CsCl-type IrAl Σ19 (116)[1-10] symmetric tilt grain boundary
functional: GGA-PBEsol
remark: not checked against measurements
excess energy of the grain boundary per unit area: 1.267 J/m2